crystal & space group & system & functional & remark & result \\
\hline
amorphous InGaZnO4 & - & Ga atom (neighbours O at 1.89, 1.90, 1.95, 2.02 and 2.03 Å; nearest metal Zn at 2.86 Å; 3.19 Å from the defect) at interstitial H (charge +1; as a hydroxyl; nearest metals Ga at 2.6 Å, In at 2.6 Å, Zn at 2.6 Å, Zn at 2.9 Å and Ga at 3.2 Å) & r2SCAN ΔSCF & not checked against measurements; a learned potential made the glass; includes a lasting rearrangement of the glass; without the cell's charged background, about 0.2 eV higher per unit of positive charge & core-electron binding energy shift ΔCEBE of Ga 2p from the Ga mean in the defect-free film -0.11 eV \\
BaRh3Pb6 & Cmcm & unit cell chosen so that c < a < b & r²SCAN & - & a-axis length 8.294 Å; b lattice parameter 27.285 Å; cell length c 4.560 Å \\
La_Hf–V_O defect pair at a 90° head-to-tail domain wall on the (011) plane of ferroelectric Hf0.5Zr0.5O2 (Pca21) & - & a twin that exchanges b and c, by the operation (a,c,b), cations ordered in planes that alternate along a, charge +1, defect at (0, 0, 0) and (0.25, -0.25, -0.25) of the non-polar parent's cell, 3-fold O site, one defect per 75 Å² of wall & LDA on r2SCAN+rVV10 geometries & not checked against measurements; the periodic cell distorts the wall's potential step; the wall slides freely from some places; uncorrected for its images' field, which can attract the wall & defect binding energy at the domain wall, where positive values favour binding 0.641 eV \\
clean Ru(0001) vs. amorphous SiO2 with 4.1 OH/nm² & - & initial uptake of bis(acetylacetonato)dicarbonylruthenium after the inhibitor aniline (100 Pa; a full layer wherever it stays), precursor pressure at the surface 10 Pa & transition-state theory on optB88-vdW//r2SCAN+rVV10 (no better than guessing on published processes) & r2SCAN+rVV10 missed its lab check on sticking probabilities; first steps on ideal surfaces, not a film's selectivity; one patch of a glass that a learned potential made; the limits are for a further step that takes 1 s or no time; the slab has a lower form; this approach missed its lab check on selectivity; uptake on Ru(0001) may be too high; uptake on SiO2 is rough & lower limit of log_10[R_uptake(Ru(0001))/R_uptake(SiO2)] at 150 °C 0.0; lower limit of log_10[R_uptake(Ru(0001))/R_uptake(SiO2)] at 350 °C 6.7; upper bound on log10 of the uptake-rate ratio, Ru(0001) to SiO2, at 150 °C 7.6; upper bound on log10 of the uptake-rate ratio, Ru(0001) to SiO2, at 350 °C 8.8 \\
CH2CHCHCHCHCHCC_ads on copper (111) & - & - & rev-vdW-DF2 & - & minimum adsorbate–surface C–Cu distance 1.95 Å; maximum C-C bond length within the adsorbate 1.44 Å \\
amorphous HfO2 with 6.7 OH/nm² & - & acetylacetone (enol) adsorbed, cell footprint 1.19 nm², gas pressure set to 10 Pa & transition-state theory on rev-vdW-DF2//r2SCAN+rVV10 & not checked against measurements; one patch of a glass that a learned potential made & lg θeq for molecular adsorption at 250 °C, with no reactions considered -3.7 \\
the Si vacancy on Hf/Si-terminated C49 HfSi2(001) & - & ideal cut & RPBE + transition-state theory with r2SCAN vibrations & the same calculation in r2SCAN missed its lab check on pure metals' adatoms; this ideal face wouldn't be stable in equilibrium & log10 of the defect diffusivity perpendicular to [100] in cm²/s at 300 °C -18.3; decimal logarithm of the thickness-weighted surface mass diffusivity δD in cm³/s at 100 °C, across [100], in the stoichiometric crystal -48.1; decimal logarithm of the thickness-weighted surface mass diffusivity δD in cm³/s at 300 °C, across [100], in the stoichiometric crystal -34.4; decimal logarithm of the thickness-weighted surface mass diffusivity δD in cm³/s at 400 °C, across [100], in the stoichiometric crystal -30.6 \\
α-cristobalite SiO2 (101) with silanol number αOH = 4.9 nm⁻² (single silanols) & - & Ti atom (bonded to 4 Br, and to O of the surface) of intact adsorbed TiBr4, adsorbed at an areal density of 0.61/nm² & HSE06 ΔSCF on r2SCAN+rVV10 geometries & its lab check passed, but had no case like this; its calibration, in a metal, may not carry over; less sure for a transition metal in a compound & EB(Ti 2p3/2) (adsorbate-free surface E_vac = 0, calibrated to one experimental line) 463.52 eV \\
pseudomorphic Fe on Pd(110) & - & - & r2SCAN+rVV10 & this method missed its lab check on wetting; the program warned about an electronic state; the slab's magnetism may be an artefact & formation energy per atom of monolayer 1 relative to the unstrained bulk metal (negative = wetting) -0.25 eV; Δγ = (EML/sub − E_sub − N E_bulk)/A -0.38 J/m²; energy released per atom on forming the first monolayer from free gas-phase atoms (positive if exothermic) 5.14 eV \\
the reaction NH3* → NH2* + H* on Mo(321) precovered with 9.0 C per nm² & - & 1.11 nm² cell & harmonic transition-state theory on optB88-vdW//rev-vdW-DF2 & the same calculation in rev-vdW-DF2 missed its lab check on clean surfaces' barriers; the surface itself rearranges; the search may have missed a lower arrangement of the layer; may include a further rebuilding of the surface; any barrier to entering the layer is left out & log10 of the reactive sticking coefficient at 300 °C, neglecting site blocking by the layer -0.1 \\
δ-ZnCl2(100) & - & reaction Zn* + 2 Cl* + 2 CH4(g) → Zn vacancy + Zn(CH3)2(g) + 2 HCl(g) at a top Zn atom (originally bonded to 4 Cl), 1.82 nm² cell & HSE06-D3(BJ)//r2SCAN+rVV10 & r2SCAN+rVV10 missed its lab check on which materials etch & ΔE_rxn per atom removed (overall reaction) 5.69 eV \\
gas-phase reaction cyclo[CH(CH3)CH2CH2CH2CH2CH2] → cyclo[C(CH3)CH2CH2CH2CH2CH] + H2 & - & - & ωB97M-V//PBE0-D3(BJ) & not checked against measurements & enthalpy of reaction at 298 K 117.0 kJ mol⁻¹ \\
IrAl & Pm-3m & W on Al's site at the antiphase boundary on (110), with a shift of 1/2[1-11], after sliding sideways from the ideal structure & r²SCAN & - & QTAIM charge of W in the site adjacent to the fault plane 1.17 e; nearest-neighbor distance of W on the site nearest the fault plane 2.528 Å; Q_Bader(W), far from the fault 1.25 e; shortest bond length of W in the bulk-like region away from the fault 2.607 Å; V_rel (far from the fault) 7.5 Å³ \\
decomposition of chemisorbed or physisorbed CH3NH to surface-bound CH3N and H on Al/Rh-terminated RhAl(110) & - & - & r2SCAN+rVV10//rev-vdW-DF2 & the same calculation in rev-vdW-DF2 missed its lab check & Ea from the adsorbed reactant 0.89 eV \\
Si & - & Zr interstitial defect, most favourable atomic arrangement for each defect charge & r²SCAN & the spin is unsure & minimum principal component of the elastic dipole tensor for q = 0 (positive = expansive) 7.8 eV; middle principal value of the elastic dipole tensor Pij at q = 0 (positive = expands the crystal) 8.4 eV; largest eigenvalue of the defect force-dipole tensor at charge 0 (positive when the defect expands the lattice) 8.4 eV \\
bond scission in adsorbed C2H2 to give 2 CH* on Ir(211) & - & - & rev-vdW-DF2 & this method missed its lab check & Ea from the adsorbed reactant 1.13 eV; transition-state energy referenced to the vapor-phase reactant -2.29 eV \\